* M'-YTaO$_{4}$: r²SCAN mean Y-site bond distance (CN = 6) 2.320 Å
* ScYSe$_{3}$ [P2$_{1}$/m, No. 11]: GGA-PBEsol mean Y-site bond distance (CN = 6) 2.853 Å